{"formula": "P on the Ni site at the CSL interface between Si-terminated NiSi2(111) and Si-terminated 3C-SiC(111)", "case": "substituting for Ni 0.8 Å from the interface plane, one solute atom per 1.13 nm², matched at 9:13 surface cells, rotated by 13.9°, SiC strained by 2.9% and 2.9%", "xc": "r2SCAN", "remark": "not checked against measurements; an idealized interface, with no sites tried inside the SiC", "segregation energy E_seg (zero: solute substituting in bulk NiSi2, negative: bound) [eV]": -1.15}
{"formula": "amorphous Al2O3 film on amorphous SiO2", "case": "Si atom (bonded to 3 O at 1.58 to 1.62 Å and 1 F at 1.70 Å; bonded to the added F; 0.2 Å into the amorphous Al2O3 from the interface) at an O vacancy with added 2 F (charge 0; 0.2 Å into the amorphous Al2O3 from the interface) in a stack", "xc": "HSE06 ΔSCF", "remark": "atoms' shifts narrowly missed their lab check; one small model of the interface; the frozen core made Si's shifts 12% too large in test molecules; includes this model's interface dipole", "ΔE_B(Si 2p) referenced to the average line position inside the a-SiO2 layer without the defect [eV]": 0.54}
{"formula": "amorphous gallium-zinc oxide (5:1 Ga:Zn)", "case": "O atom (bonded to 2 Ga and 1 Zn at 1.83 to 1.94 Å), defect-free, quenched sample 4", "xc": "r²SCAN with semicore states", "remark": "such values missed their lab check; a learned potential made the glass", "nuclear quadrupole coupling constant C_Q of ¹⁷O [MHz]": 4.81}
{"formula": "monoclinic hafnium oxide", "case": "Nb–N defect pair (Nb_Hf–N_O), charge +1, spin 1/2, on the O site with 3 Hf at a mean 2.08 Å, about C1 symmetry, nucleus: Hf with 6 O at 2.02 to 2.25 Å and 1 N at 2.23 Å, 2.23 Å from the atom with the most spin", "xc": "DD-PBE0 on HSE06 geometries", "remark": "this charge is never the stable one", "integrated spin magnetization in the atom's Voronoi volume [electrons]": -0.006}
{"formula": "w-aluminum nitride", "case": "Al interstitial, net spin 0 μB at charge +3 and 1 μB at charge +2, in a metastable form at charge +2", "xc": "r²SCAN + one-dimensional multiphonon theory with HSE06 coupling", "remark": "one charge is never the lowest (negative U); one vibration describes it poorly; from an extrapolated curve; near or past the s-wave limit, so it only shows fast capture; such values missed their lab check badly, and real capture can be far faster", "σ_n(T = 300 K) for direct multiphonon capture of an electron at a defect of charge +3 [cm²]": 8.8e-13}
{"formula": "(110) face of In0.5Ga0.5As with no preadsorbed species", "case": "etch step *GaBr + HBr(g) → *GaBr-Br + H (on 1 As), where Br is shared with Ga (HBr splitting its H-Br bond; once the site has reacted with 1 HBr), 1.46 nm² cell", "xc": "r²SCAN+rVV10", "remark": "the alloy is an ordered stand-in; the molecule first splits at other atoms; the saddle covers only a later part of the step", "Δμ_z per cell (TS − initial surface, z pointing out of the surface) [e Å]": -0.04}
{"formula": "monoclinic zirconia", "sg": "No. 14", "case": "Sr–Cl defect pair (Sr_Zr–Cl_O), in its lowest form at each charge", "xc": "HSE06", "remark": "not checked against measurements", "minimum principal component of the elastic dipole tensor, charge state -1, Fermi level at the valence band maximum (positive for expansion) [eV]": 9.8, "second-largest principal value of the elastic dipole tensor P_ij at q = -1 with the Fermi level at the valence band edge (positive sign for expansion) [eV]": 24.1, "largest principal value of the elastic dipole tensor in charge state -1 with the Fermi level at the VBM (positive for lattice expansion) [eV]": 39.2}
{"formula": "h-BN", "sg": "P63/mmc", "case": "C on N's site next to C on N's site, at the measured lattice, charge -1, spin 1/2, about C2v symmetry, nucleus: B with 2 N at 1.45 to 1.46 Å and 1 C at 1.48 Å, 1.48 Å from the atom with the most spin, mean of 2 alike", "xc": "r²SCAN on HSE06 geometries", "C_Q(¹¹B) [MHz]": 4.07, "integrated spin magnetization in the atom's Voronoi volume [electrons]": 0.033}
{"formula": "rutile tin dioxide", "sg": "No. 136", "case": "Ir on the Sn site, charge +2, spin 1/2, about D2h symmetry, nucleus: O with 1 Ir at 1.95 Å and 2 Sn at 2.11 to 2.16 Å, 1.95 Å from the atom with the most spin, mean of 4 alike", "xc": "HSE06", "N_p↑ − N_p↓ in the atom's PAW sphere [electrons]": 0.090}
{"formula": "tetragonal strontium titanate", "case": "Rh on the Ti site, net spin 1 μB at charge 0 and 0 μB at charge -1", "xc": "HSE06", "remark": "depends on the cell's size; may include a distortion of the host itself; such energies were too low in their lab check", "vertical PL energy, conduction band electron captured by the defect at q = 0 [eV]": 1.24, "optical ionization energy (vertical) for electron detrapping from charge -1 [eV]": 2.91, "vertical photoluminescence energy for hole capture at charge -1 [eV]": 0.44, "vertical excitation energy from the VBM to the defect level, initial charge state 0 [eV]": 2.11}
{"formula": "clean (100) surface of germanium with p(2×2) ordering of buckled dimers", "case": "As atom (bonded to 3 H, and to Ge of the surface) of intact adsorbed AsH3, coverage 0.78 per nm²", "xc": "HSE06 ΔSCF on r²SCAN+rVV10 geometries", "remark": "its lab check passed, but had no case like this; its calibration, in a metal, may not carry over; at best metastable, as a reacted form is lower", "As 3d5/2 binding energy (referenced to the vacuum level of the adsorbate-free surface, calibrated to one measured line) [eV]": 48.27}
{"formula": "H2* + Br* → HBr* + H* on Si-terminated HfSi(210) (axes b < c < a)", "xc": "optB88-vdW//rev-vdW-DF2", "remark": "not checked against measurements", "reaction energy relative to isolated adsorbed species, without coadsorbate interactions [eV]": 1.46}